Ti4Se3S (space group C2), on the lattice of Zr4Se3S by r²SCAN => isotropic shear modulus μ (Hill approximation) 51.46 GPa, VRH Young's modulus 117.2 GPa, Poisson's ratio (Voigt–Reuss–Hill average) 0.139, polycrystalline P-wave velocity 5.016 km/s, S-wave velocity of the polycrystalline material 3.248 km/s, Debye temperature from elastic constants 393.6 K
Ga3Al2P2Sb3 (space group I-4m2), at the lattice parameters of Ga3Al2As2Sb3 by GGA-PBEsol => isotropic shear modulus μ (Hill approximation) 34.00 GPa, VRH Young's modulus 83.23 GPa, elastic stiffness constant C11 101.1 GPa, elastic stiffness constant C12 16.76 GPa, elastic stiffness constant C13 33.63 GPa, elastic stiffness constant C33 82.03 GPa
BaSrCu2S2F2 (space group P4mm) by SevenNet-0 (machine-learned potential) => isotropic shear modulus μ (Hill approximation) 23.38 GPa, VRH Young's modulus 62.08 GPa, elastic stiffness constant C11 95.10 GPa, elastic stiffness constant C12 39.52 GPa, elastic stiffness constant C13 47.31 GPa, elastic stiffness constant C33 81.71 GPa
HfIrIn5 (space group P4/mmm) by PET-OMat-S (machine-learned potential) => isotropic shear modulus μ (Hill approximation) 30.09 GPa, VRH Young's modulus 80.62 GPa, elastic stiffness constant C11 138.0 GPa, elastic stiffness constant C12 46.19 GPa, elastic stiffness constant C13 68.49 GPa, elastic stiffness constant C33 111.0 GPa
BaFeSeO6 (space group P312), at the lattice parameters of BaFeTeO6 by r²SCAN => isotropic shear modulus μ (Hill approximation) 46.70 GPa, VRH Young's modulus 117.4 GPa, elastic stiffness constant C11 195.9 GPa, elastic stiffness constant C12 62.26 GPa, elastic stiffness constant C13 32.00 GPa, elastic stiffness constant C33 114.9 GPa
Ca2Hf2ZrO8 (space group C2/m) by MACE-MPA-0 (machine-learned potential) => isotropic shear modulus μ (Hill approximation) 47.65 GPa, VRH Young's modulus 125.5 GPa, Poisson's ratio (Voigt–Reuss–Hill average) 0.317, polycrystalline P-wave velocity 5.555 km/s, S-wave velocity of the polycrystalline material 2.875 km/s, Debye temperature from elastic constants 392.5 K
Ni3Pt5Si4 (space group C2) by PET-OMat-S (machine-learned potential) => isotropic shear modulus μ (Hill approximation) 48.22 GPa, VRH Young's modulus 132.9 GPa, E − E(I-42m order, 75% unlike pairs) 21.36 meV per atom, Poisson's ratio (Voigt–Reuss–Hill average) 0.378, polycrystalline P-wave velocity 4.533 km/s, S-wave velocity of the polycrystalline material 2.008 km/s
La2LuNi9 (space group R-3m) by SevenNet-0 (machine-learned potential) => isotropic shear modulus μ (Hill approximation) 36.59 GPa, VRH Young's modulus 99.68 GPa, elastic stiffness constant C11 170.4 GPa, elastic stiffness constant C12 101.6 GPa, elastic stiffness constant C13 85.60 GPa, elastic stiffness constant C33 197.8 GPa